Calculated properties

ordered In0.5Sc0.5N in P-4m2, tetragonal
functional: PBE
softest optical mode frequency at q = 0 (negative if unstable): 160.8 cm-1

cubic MgTi2O4
functional: HSE06
remark: doubtful
magnetic moment: 0.29 μB per atom